First-principles data

Crystal	Case	Theory	Remark	Energy relative to 0.875 rock-salt BaO + 0.125 rock-salt CaO [meV per formula unit]
rock-salt BaO with 2 Ca for Ba in 16 formula units	one quasi-random cell, stress-free	LDA	not checked against measurements	84.4